| crystal | space group | case | method | remark | result |
|---|---|---|---|---|---|
| hydroxylated m-HfO2(-111) (2.3 terminal OH and 2.3 μ-OH per nm²) | - | gain peak (mostly the scissor of CH2 bonded to C and Zn) in the infrared difference spectrum (after less before, reacting groups only, field normal to the surface, 20 cm-1 line width) of the step O-H* + ZnEt2 → O-ZnEt* + C2H6, in-plane cell area of 1.3 nm² | r2SCAN+rVV10 | not checked against measurements; the product may have lower forms | IR intensity gained per cell (single-line equivalent at equal height) 1.5 km/mol |
| a-In–Ga–Zn–O with cation ratio In:Ga:Zn = 10:1:1 | - | O atom (bonded to 4 In; 3.00 Å from the defect) at an O vacancy holding one H (charge +1; as H on metal; the missing O was bonded to 4 In; nearest metals In at 2.1 Å, In at 2.2 Å, In at 2.3 Å, In at 2.6 Å and In at 3.5 Å) | LAK on r2SCAN geometries | such values missed their lab check; a learned potential made the glass | NQCC C_Q for ¹⁷O 1.44 MHz |
| amorphous In-Zn oxide (In:Zn = 1:1) | - | O atom (bonded to 1 In and 3 Zn; 3.48 Å from the defect) at interstitial H (charge -1; as a hydroxyl; nearest metals Zn at 2.5 Å, Zn at 2.6 Å, Zn at 2.7 Å, In at 2.8 Å and Zn at 3.0 Å) | r2SCAN | not checked against measurements; a learned potential made the glass; it may ionize in a larger cell; metals trap two of the electrons, and in HSE06 such forms are almost never as stable as charge +1; includes a lasting rearrangement of the glass; without the cell's charged background, about 0.2 eV higher per unit of positive charge; with the core hole its sign may differ | O 1s binding energy shift without final-state effects, relative to the O average in the defect-free film -0.45 eV; O 1s binding energy shift without final-state effects, relative to the same atom in the absence of the defect -0.03 eV |
| reaction Mo((CH3)3CN)2(N(CH3)2)2* → Mo((CH3)3CN)2(CH3NCH2)(N(CH3)2)* + H* on Mo(110) precovered with 9.1 H per nm² | - | in-plane cell area 1.75 nm² | harmonic transition-state theory on RPBE//rev-vdW-DF2 | may be too fast, as any rise to the separated fragments isn't counted; the reactant is unbound in this method, so this means little | log10 of the forward rate coefficient in s⁻¹ at 200 °C 9.4; log10 of the forward rate coefficient in s⁻¹ at 300 °C 10.1; log10 of the forward rate coefficient in s⁻¹ at 400 °C 10.5 |
| the gas-phase dissociative ionization e⁻ + MeSH → CH3⁺ + SH + 2 e⁻ | - | parent molecule: methanethiol | CCSD(T)//ωB97X-D3(BJ) | not checked against measurements | 0 K thermochemical threshold energy 12.90 eV |
| rutile TiO2 with 1 O replaced by N and 1 by F in a supercell of 8 formula units | - | minimum-energy arrangement among those tried, cell and ions relaxed to zero stress, Cm, a ≤ b along the undistorted rutile axes, single-domain state, fixed cell, 0 K | PBEsol | the same calculation in r2SCAN+rVV10 missed its lab check; the cell is polar, so this may be a frozen ferroelectric's response; undoped rutile TiO2 comes out much too soft | lowest principal value of the static dielectric constant κ 93.5; intermediate principal static dielectric constant 132; ε_static (largest eigenvalue) 238 |
| amorphous In-Ga-O with In:Ga = 1:1 | - | O atom (bonded to 2 In and 1 Ga; to 3 In and 1 Ga without the defect; 2.29 Å from the defect) at an O vacancy holding one H (charge +1; as H on metal; the missing O was bonded to 3 In; nearest metals In at 2.0 Å, In at 2.2 Å, In at 2.5 Å, Ga at 3.4 Å and In at 3.4 Å) | HSE06 on r2SCAN geometries | such values missed their lab check; a learned potential made the glass | NQCC C_Q for ¹⁷O 4.36 MHz |
| SiH3SiH2 on F-precovered Ir(111) (11.6 F/nm²) | - | in-plane cell area 1.03 nm² | RPBE//rev-vdW-DF2 | the same calculation in rev-vdW-DF2 missed its lab check on clean surfaces; a bond is so stretched that an adsorbate may be little more than its pieces | formation energy relative to SiH4(g) and H2(g) -1.83 eV |
| monoclinic ZrO2 | P21/c | Te on the O site, 4-fold Zr-coordinated O site, mean distance 2.21 Å, total magnetic moment 0 μB for q = +4 and 1 μB for q = +3 | r2SCAN | it has rearranged away from the named sites; one charge is never the lowest (negative U); the host also self-traps holes; such barriers missed their lab check, and real ones can be far lower | classical hole-capture energy barrier from the crossing of the configuration-coordinate curves, initial charge +3 0.14 eV; E_b (Marcus), hole capture, q = +3 0.15 eV |
| gaseous SnH3(hmds) | - | hmds: bis(trimethylsilyl)amido | PBE0-D3(BJ) | - | interatomic distance between the central tin atom and the hydrogen atom of the ligand 1.708 Å; interatomic distance between the central tin atom and the nitrogen atom of the ligand 2.044 Å; IAO atomic charge at the Sn centre 0.83 e; QTAIM charge on the central Sn 1.61 e |
| bare Pt(111) | - | reaction MoF6 → MoF5* + F*, 1.07 nm² cell, gas at 10 Pa | transition-state theory on r2SCAN+rVV10 | this method missed its lab check on sticking probabilities; a higher saddle may lie on the way; a structure isn't fully relaxed; its electronic state is in doubt | Arrhenius activation energy E_a with the adsorbed state as initial state, T = 250 °C 0.87 eV; log10 of the forward prefactor in s⁻¹ at 250 °C, with the adsorbed state as the initial state 12.8; log10 of the first-order rate constant for reaction of the adsorbed species, in s⁻¹, at 250 °C 4.4; lg(r_f / s⁻¹) per site, reverse reaction excluded, T = 250 °C -1.2 |
| LaOs4B4 | P42/n | cell and coordinates from the r²SCAN meta-GGA | PBEsol + Boltzmann transport with a constant mean free path | the same calculation in r2SCAN missed its lab check | normal Hall coefficient at 295 K (low field along a, negative for n-type conduction) 3.84 ×10⁻¹⁰ m³/C; initial slope dρ_H/dB of the ordinary Hall resistivity at 295 K for B ∥ c (negative if electron-like) 1.59 ×10⁻¹⁰ m³/C; orientation-averaged normal Hall coefficient at 295 K (low field, negative for n-type conduction) 3.09 ×10⁻¹⁰ m³/C |
| bare Ru(0001) versus amorphous TiO2 with 4.1 OH per nm² | - | initial uptake of bis(ethylcyclopentadienyl)ruthenium after the inhibitor 3-hexyne (100 Pa; a full layer wherever it stays), precursor at 10 Pa | transition-state theory on r2SCAN+rVV10 (no better than guessing on published processes) | this method missed its lab check on sticking probabilities; first steps on ideal surfaces, not a film's selectivity; one patch of a glass that a learned potential made; this approach missed its lab check on selectivity; uptake on Ru(0001) is rough; uptake on TiO2 is rough | base-10 logarithm of the uptake rate on Ru(0001) relative to TiO2 at 150 °C 18.9; base-10 logarithm of the uptake rate on Ru(0001) relative to TiO2 at 250 °C -3.3; base-10 logarithm of the uptake rate on Ru(0001) relative to TiO2 at 350 °C -3.2 |
| an isolated pair of neutral B and As atoms | - | lowest electronic state found, classical scattering by the repulsive part of the potential, by centre-of-mass energy | scalar-relativistic PBE0 | not checked against measurements | momentum-transfer cross section at 100 eV 2.12 Å²; momentum-transfer cross section at 300 eV 1.13 Å²; momentum-transfer cross section at 1000 eV 0.516 Å²; momentum-transfer cross section at 3000 eV 0.206 Å² |
| (211) twin boundary in rutile TiO2 | - | - | r2SCAN | not checked against measurements; may depend on the cell's size | grain boundary formation energy 0.652 J/m²; grain boundary expansion (excess volume per unit area) -0.02 Å |
| polar orthorhombic (Pca21) Hf0.5Zr0.5O2 | - | (011) film at -3% biaxial strain, one quasi-random Hf16Zr16O64 cell | r2SCAN+rVV10 | not checked against measurements | ε_r^S (static, mean) 22.0; ε_⊥ (static, normal to the film plane, fixed strain) 23.8; tr(ε_∞)/3 4.92; κ along the long axis a (static, fixed strain) 18.3; static dielectric tensor component ε_22 at constant strain 23.7; static dielectric constant along the polar c axis at fixed strain 24.0 |
| SiO2 (amorphous, low density) | - | one CO2 molecule, guest stationary in the most stable position of one cell, its centre 3.18 Å from the nearest atom of the empty glass, nearest guest–host pair O–O at 2.97 Å | r2SCAN+rVV10 | the glass is a bond-switching model | highest harmonic normal-mode frequency of the gas species with the glass network fixed 2410 cm-1; 2nd highest harmonic vibrational wavenumber of the guest in the rigid glass 1350 cm-1; ω_harm of the guest (3rd highest mode, fixed host) 640 cm-1; 4th highest harmonic frequency of the guest (host atoms fixed) 640 cm-1; 5th highest harmonic frequency of the guest (host atoms fixed) 100 cm-1; 6th highest harmonic frequency of the guest (host atoms fixed) 70 cm-1 |
| wurtzite AlN with Zn on 12.5% of the cation sites and compensating vacancies on 4.17% of the N sites | - | stress-free, Al42Zn6N46 SQS supercell, one configuration | r2SCAN+rVV10 | not checked against measurements | unit-cell dimension a 3.131 Å; c lattice parameter 5.016 Å |
| inward diffusion of H at the Pd(111) surface | - | 1.7 H atoms/nm², from its most stable site on the surface to that up to 2.15 Å deep, no tunneling | BEEF-vdW + harmonic transition-state theory on rescaled rev-vdW-DF2 geometries and vibrations | - | decimal logarithm of the rate constant k in reciprocal seconds at 200 °C 9.4; decimal logarithm of the rate constant k in reciprocal seconds at 300 °C 10.1; decimal logarithm of the rate constant k in reciprocal seconds at 400 °C 10.6 |
| isolated neutral Si–Zn diatomic system | - | lowest state found, head-on (180° c.m. scattering), c.m. energies | scalar-relativistic MP2 | not checked against measurements | r_min(E = 1000 eV) 0.4666 Å; r_min(E = 3000 eV) 0.3116 Å |
| pristine RuAl (110) facet | - | C atom (in C11H22HfN3; bonded to 3 H and N; one of 6 alike) of reacted HfCp(NMe2)3 (split into C11H22HfN3 (on Al and Ru) and H (on Ru)), at a coverage of 1.00/nm² | r2SCAN on r2SCAN+rVV10 geometries | other products may be lower | Bader charge on C in the ground state 0.32 e; final-state Bader charge of C, including the core-hole charge -0.80 e; adsorbate Bader electron gain in the core-hole state (overstates charge transfer) 0.55; spread of the C 1s initial-state shifts across like atoms (highest minus lowest) 0.26 eV |
| O vacancy filled by one H in amorphous In-Ga-Zn oxide, In:Ga:Zn atomic ratio 5:1:6 | - | 0 charge state, H–Zn and H–In bond lengths 1.73 and 2.06 Å, shortest H···O distance 2.51 Å | r2SCAN | a learned potential made the glass | Bader atomic charge of H -0.48 e |
| gas-phase dissociation InMe2(nBu) → InMe2 + nBu | - | - | PBE0-D3(BJ)//ωB97X-D3(BJ) | not checked against measurements | dissociation energy at 0 K 2.42 eV |
| LaTe2 | Pma2 | r2SCAN structure, axes b < a < c | r2SCAN | without dispersion, so weakly bound layers or chains may lie too far apart; its Fermi surface is small, so slight doping could change this greatly | ρ₀λ product along a (constant mean free path approximation) 293 ×10⁻¹⁶ Ω m²; ρ₀λ product along b (constant mean free path approximation) 527 ×10⁻¹⁶ Ω m²; c-axis ρ₀λ figure of merit in the constant-mean-free-path approximation 2460 ×10⁻¹⁶ Ω m²; resistivity-mean free path product ρλ in the constant-λ approximation (from the orientationally averaged conductivity) 525 ×10⁻¹⁶ Ω m² |
| cubic diamond (C) | - | substitutional Zn, q = +1, 3 unpaired spins, without phonon-carrier scattering | r2SCAN + T-matrix and Boltzmann transport | this method missed its lab check on dopants that give free carriers; leaves out scattering by the defect's spin or reorientation | defect concentration for a 10% reduction in lattice thermal conductivity at 300 K 1.6e+18 per cm³; defect concentration for a 50% reduction in lattice thermal conductivity at 300 K 2.4e+19 per cm³ |
| the aqueous cleavage of the Si-Si bond of SiH2(OH)-Si(GeH3)3 (a cluster model of SiGe) by OH⁻ | - | 3 further explicit waters, etchant at 1 mol/L, associative path | ωB97M-V/C-PCM//B3LYP-D4 | this method missed its lab check; the change with temperature is unreliable | log10(k_Eyring/s⁻¹) per bond at 80 °C with 1 mol/L etchant 5.8 |
| beta-Si3N4 | - | C interstitial defect, total spin moment of 1 μB in the -3 charge state and 0 μB in the -4 charge state, with a metastable structure in the -3 charge state | DD-r2SCAN | one charge is never the lowest (negative U); the same atoms are lower as another defect; an unsure charge correction; such barriers missed their lab check, and real ones can be far lower | classical barrier for electron capture at charge state -3 (configuration-coordinate diagram) 0.05 eV; Marcus barrier for conduction-band electron capture by the -3 charge state 0.10 eV; E_b (Marcus), hole capture, q = -4 1.61 eV |
| amorphous In-Ga-O with In:Ga = 2:1 | - | O atom (bonded to 1 In and 2 Ga at 1.86 to 2.15 Å), defect-free quenched configuration #1 | HSE06 on r2SCAN geometries | such values missed their lab check; a learned potential made the glass | NQCC C_Q for ¹⁷O 5.72 MHz |
| dissociative attachment process e + HfCl4(AsH3) → Cl + HfCl3(AsH3)⁻ in the gas phase | - | - | r2SCAN-D4//ωB97X-D3(BJ) | not checked against measurements; a ground state's spin is unsure | 0 K thermochemical threshold energy 4.15 eV |
| (100) silicon with a 2×1 dimer reconstruction and every dimer atom singly H-terminated | - | etch step F2(g) → F (on a further Si and a further Si) + F (on a further Si), with the surface's Si-Si and Si-Si parted (the first reaction of F2 near the Si-O back bond of (*O)(*Si)(*SiH)SiH; O inserted in one of its back bonds), simulation cell of 1.18 nm² | r2SCAN+rVV10 | - | change in outward dipole moment per cell from the initial surface to the adsorbed products -0.09 e Å |
| amorphous In-Ga-Zn oxide (In:Ga:Zn = 4:2:3) | - | Zn atom (bonded to 4 O; 2.35 Å from the defect) at interstitial H (charge -1; as a hydroxyl; nearest metals Zn at 2.3 Å, Zn at 2.5 Å, Zn at 2.7 Å, In at 2.7 Å and In at 2.8 Å) | r2SCAN | such values missed their lab check; a learned potential made the glass; it may ionize in a larger cell; metals trap two of the electrons, and in HSE06 such forms are almost never as stable as charge +1 | nuclear quadrupole coupling constant C_Q of ⁶⁷Zn 11.7 MHz; asymmetry η_Q of the quadrupole coupling tensor 0.83 |
| a Si dangling bond (backed by three Si) near the interface of Si2N2O on Si(001) | - | 1.0 Å into the Si from interface 2 | HISS | one site in one model; the same calculation in HSE06 failed its lab check | E(+1/0) − E_V, with E_V of Si 0.08 eV; E(0/-1) − E_V, with E_V of Si 1.26 eV |